DFT results

1. CoSeS(001) [No. 198], thickness t = 11.1 Å: DFT-r2SCAN density of states within about 0.2 eV of the Fermi energy 0.596 states/eV per atom
2. Sc3NiC4(100) [No. 71], thickness t = 3.4 Å: DFT-PBEsol workfunction 3.13 eV
3. Ba6Mg5Ag [Cmmm], (100) surface, 9.0 Å film: HISS (remark: doubtful: it includes the strain energy of another functional's geometry) specific surface energy 0.44 J m-2
4. NbVO4 [No. 63]: r2SCAN-L (remark: doubtful: it includes the strain energy of another functional's geometry) mixing energy relative to VO2 and NbO2 in the Cmcm structure -71.3 meV per atom
5. YbMnSb2 [No. 129]: PBEsol+SOC (remark: 4f levels left out; 4f moments left out) calculated energy gap between occupied and unoccupied states 0.000 eV
6. WMo [P4/nmm], (100) surface, 4.4 Å film: DFT-HSE06 (remark: doubtful: it includes the strain energy of another functional's geometry) specific surface energy 3.33 J m-2
7. In3PAs2 [No. 164]: MACE-MPA-0 (machine-learned potential) compression modulus 68 GPa
8. InSnBi(11-20) [No. 156], thickness t = 5.1 Å: DFT-HSE06 (remark: doubtful) workfunction 3.73 eV
9. PdCuZnAl [No. 216]: DFT-PBEsol compression modulus 152 GPa
10. V2Mn3Ru3 [R3m], neutral Ru vacancy (site 2 of 3), 32-atom cell: r2SCAN+rVV10 (remark: doubtful) density of states within about 0.4 eV of the Fermi energy 0.827 states/eV per atom, spin polarization P close to the Fermi level 1.30 %, total magnetization of the cell 41.82 μB, maximum local spin moment 3.838 μB
11. strontium sulphite (SrSO3) [No. 11], (010)-oriented surface, thickness t = 10.5 Å: HSE06@PBE calculated band-gap energy 5.42 eV
12. TiAl2(10-10) [No. 194], thickness t = 4.4 Å: DFT-PBEsol density of states within about 0.2 eV of the Fermi energy 1.008 states/eV per atom
13. HfTa2Nb5N8 [No. 1], neutral N vacancy defect (site 2 of 8), 32-atom simulation cell: DFT-r2SCAN density of states within about 0.4 eV of the Fermi energy 0.258 states/eV per atom
14. In2Ga3N5 [No. 8], neutral interstitial N, pure-element reservoirs, 30-atom supercell: WC (remark: doubtful: it includes the strain energy of another functional's geometry) E_f 3.30 eV
15. Ti4Ga5Sn(110) [No. 83], thickness t = 4.5 Å: DFT-PBEsol workfunction 3.78 eV
16. Sr2CuInO3S [No. 129], K atom occupying a Sr lattice site (4-fold site), site fraction 1/8: DFT-r2SCAN lattice parameter along the a axis 4.090 Å, unit-cell edge length c 15.85 Å, mean distance between the dopant and its 4 nearest neighbours 2.709 Å, relative change in volume per atom 1.657 %